Computed values

We ran LAK on r2SCAN geometries on molybdenum-doped rutile GeO<sub>2</sub> (P42/mnm), 4.17% Ge-site substitution, 1.5×10²¹ cm⁻³ (periodically doped with neutral impurities, r2SCAN cell parameters from before doping, excluding SOC) (remark: not checked against measurements) and found that its computed mean position of the lowest majority-spin Mo d level in the band gap above the VBM is 0.91 eV, its computed bottom of the lowest majority-spin Mo d level in the gap (above the valence band edge) is 0.90 eV, its computed lowest majority-spin Mo d defect level in the band gap, top relative to the VBM is 0.92 eV, its occupancy of the lowest-lying majority-spin Mo d gap state is 100 % and its share on Mo of the lowest majority-spin Mo d level in the gap is 79 %.